O vacancy near the monoclinic-HfO2(001)/amorphous-SiO2 interface, 6.2 Å from interface 2 in a-SiO2, coordinated by 2 Si | HISS (remark: one site in one model; a metastable level in HSE06; includes a wider rearrangement of the stack; not converged with the cell's size; the same calculation in HSE06 missed its lab check) | E(+2/+1) − E_v, m-HfO2: 3.89 eV